Compound; Case; Method; Remark; Initial-state chemical shift of the O 1s binding energy from its mean in the defect-free film [eV]; Change in the atom's initial-state O 1s binding energy on introducing the defect [eV]
amorphous Ga-Zn mixed oxide with a molar Ga-to-Zn ratio of 2:1; "O atom (bonded to 2 Ga and 1 Zn; 2.77 Å from the defect) at interstitial H (charge +1; as a hydroxyl; nearest metals Zn at 2.3 Å, Ga at 2.4 Å, Ga at 2.9 Å, Zn at 3.0 Å and Ga at 3.1 Å)"; DFT (r2SCAN); "not checked against measurements; a learned potential made the glass; includes a lasting rearrangement of the glass; without the cell's charged background, about 0.2 eV higher per unit of positive charge; with the core hole its sign may differ"; -0.10; -0.14